monoclinic ordered BaAgCuSe1.5S0.5 (Cm) by r²SCAN+SOC (remark: doubtful) -> average electron effective mass 0.49 mₑ
orthorhombic silver antimony sulfide (AgSbS2) (Pnma) by PBEsol (remark: doubtful) -> average electron effective mass 0.33 mₑ
monoclinic Mg3SnSTe2Se (Cm) by r2SCAN -> average electron effective mass 0.33 mₑ
triclinic ordered CdSi0.75Ge0.25PAs (P1) by PBEsol -> average electron effective mass 0.09 mₑ
monoclinic GaAlBAs3 (Cm) by HSE06 (remark: doubtful) -> average electron effective mass 0.33 mₑ
CaZnCdTeO6 (R3) by TASK -> average electron effective mass 0.39 mₑ
triclinic AuN2Te (P-1) by r²SCAN+rVV10 -> average electron effective mass 0.74 mₑ
ZrTeS4 (P2/m), sheet, 4 layers by r²SCAN+D3(BJ) (remark: doubtful) -> average electron effective mass 0.40 mₑ
As2Se3 (P-3m1), sheet, 2 layers by PBEsol+D3(BJ) -> average electron effective mass 0.09 mₑ
CuNbO3 (P21/c) by SG4 -> average electron effective mass 1.21 mₑ
monoclinic Al3B2P4As (Cm) by PBEsol (remark: doubtful) -> average electron effective mass 0.34 mₑ
Y3LuW4N12 (C2) by r2SCAN (remark: doubtful) -> average electron effective mass 1.04 mₑ
hexagonal ordered InSe0.5S0.5 (P63mc), isolated sheet, layer count 4 by HISS -> average electron effective mass 0.19 mₑ
tetragonal Pb4CdS5 (I4/m) by HISS -> average electron effective mass 0.23 mₑ
monoclinic RbKSe5 (Cm) by r²SCAN+D3(BJ) -> average electron effective mass 0.49 mₑ
tetragonal Cs5HBr4 (I4/mmm) by mBEEF -> average electron effective mass 0.58 mₑ
trigonal Pb2GeBr6 (P-31m) by HSE03 -> average electron effective mass 0.39 mₑ
monoclinic Pb3SSeTe (P21/m) by r²SCAN+rVV10 -> average electron effective mass 0.53 mₑ
orthorhombic GaSF (Pnnm), isolated sheet, layer count 4 by r2SCAN -> average electron effective mass 0.32 mₑ
SrBF5 (Amm2) by HSE06 -> average electron effective mass 0.55 mₑ
trigonal RbLiGeF6 (P312) by r2SCAN -> average electron effective mass 0.66 mₑ
monoclinic AsS2 (C2), isolated sheet, layer count 3 by r²SCAN+D3(BJ) -> average electron effective mass 1.28 mₑ
orthorhombic CuAsSe2 (Pna21) by LDA (remark: doubtful: the gap is so narrow that the bands may be inverted) -> average electron effective mass 0.65 mₑ
orthorhombic C2N2H5Cl (Cmc21) by rVV10 -> average electron effective mass 2.27 mₑ
orthorhombic Li2SiS3 (Cmc21) by TASK -> average electron effective mass 0.72 mₑ
tetragonal Al2SiS (I-42d) by r2SCAN -> average electron effective mass 0.34 mₑ
monoclinic YSc2AlInN5 (C2/m) by LDA (remark: doubtful) -> average electron effective mass 0.40 mₑ
trigonal Ba3SrZn3F14 (P31m) by PBEsol -> average electron effective mass 0.57 mₑ
Ge2O3 (R-3) by r²SCAN+rVV10 -> average electron effective mass 1.15 mₑ
monoclinic ordered SnPtS0.5Se3.5 (Cm) by r2SCAN -> average electron effective mass 0.47 mₑ
LaScLu2S6 (Pmn21) by PBEsol (remark: doubtful) -> average electron effective mass 1.79 mₑ
tetragonal AcZnPO (P4/nmm) by PBEsol -> average electron effective mass 0.24 mₑ